Task: estimate the PBE+D3 result for a (110) surface slab of CdGeAs2 (about 8 Å thick (on the ordered crystal's own axes), with P for the outermost As).
Answer: theoretical minimum direct energy gap 0.873 eV

Task: estimate the r2SCAN meta-GGA result for the (010) surface of Ta2O5 (Pmmn) (13.1 Å film).
Answer: theoretical Eg 1.55 eV
In experiments on bulk Ta2O5 (phase not stated), the band gap is 3.9 eV.

Task: estimate the DFT (PBEsol) result for a (100)-oriented Ba3Al2Si2 surface (Immm) (4.3 Å film).
Answer: γ_surf 0.74 J/m²

Q: What does AM05 give for TiVMnFe (P4mm) (remark: doubtful: it includes the strain energy of another functional's geometry)?
A: The ΔHf is -0.35 eV per atom.

Q: What does DFT (PBE) give for TiNi2AuZn2 (P4mm)?
A: The near-Fermi-level density of states (DOS, window half-width ≈ 0.2 eV) is 0.760 states/eV per atom, the single-crystal elastic constant C11 is 140.5 GPa, the single-crystal elastic constant C12 is 146.6 GPa, the single-crystal elastic constant C13 is 126.6 GPa, the single-crystal elastic constant C33 is 169.9 GPa and the single-crystal elastic constant C44 is 71.76 GPa.

Task: estimate the PET-MAD-S 1.6 (machine-learned potential) result for the (110) surface of β-Zn2V2O7 (C2/m) (15.1 Å film).
Answer: γ_surf 0.49 J/m²

Q: What does DFT (PBE) give for a (010)-oriented Fe3Pd surface (Cmmm) (4.2 Å film)?
A: The average nearest-neighbor distance ⟨dNN⟩ is 2.468 Å, the height difference between the highest and lowest nuclei in the film is 2.267 Å and the minimum atomic pair distance r_min is 2.393 Å.

Task: estimate the DFT (PBE) result for HfZrAu3In3 (Fmm2).
Answer: average distance d_avg from Hf to the 12 nearest atoms 3.063 Å

Task: estimate the r2SCAN+D3(BJ) result for a (11-20)-oriented ScInAl2N4 surface (P3m1) (6.6 Å film).
Answer: γ_surf 1.82 J/m²

Q: What does DFT (PBEsol) give for a neutral H interstitial in In3GaAl2As6 (P3m1) (36-atom cell, from the pure elements)?
A: The defect formation enthalpy ΔHf is 1.27 eV.

Q: What does DFT (PBE) give for Co6NiPtSi8 (R3)?
A: The density ρ is 7.572 g/cm³, the average nearest-neighbor distance ⟨dNN⟩ is 2.329 Å, the a-axis lattice constant is 6.348 Å, the unit cell dimension c is 15.68 Å, the average distance d_avg from Pt to the 13 nearest atoms is 2.627 Å and the average distance d_avg from Ni to the 13 nearest atoms is 2.553 Å.

Task: estimate the PET-MAD-S 1.6 (machine-learned potential) result for MoP2 (Cmc21).
Answer: V/N 14.8 Å³/atom

Q: What does AM05 give for a sheet of SiP?
A: The E_vac − E_VBM is 5.66 eV.

Task: estimate the DFT-LDA result for a two-dimensional (2D) nanosheet of rhombohedral Sb2Se3 (2 layers).
Answer: CBM depth below vacuum 5.22 eV
In experiments on Sb2Se3 (Pnma), the electron affinity is 4.15 eV.

Q: What does rVV10 give for Cl substituting for O (Cl_O) (next to 4 Ti) in Hf3Ti3N4O6 (Amm2) (16.7% Cl)?
A: The net spin magnetization integrated over the cell is 1 Bohr magnetons and the maximum spin magnetic moment on a single atom is 0.794 Bohr magnetons.

Task: estimate the DFT (PBEsol) result for ZnSiO3 (C2/m) (remark: doubtful).
Answer: hole effective mass (harmonic mean over directions) 2.210 m_0